Computed values

[vdW-DF2] IrO10Si4 (P4/ncc): magnetic moment = 0.20 μB/atom
[DFT-r2SCAN] Cs3CrO8 (I-42m): magnetic moment = 0.08 μB/atom
[rev-vdW-DF2] Se6VW2 (C2/m): magnetic moment = 0.06 μB/atom
[DFT-r2SCAN] AgCo3NbNi (R3m), under an applied pressure of 2 GPa: magnetic moment = 0.69 μB/atom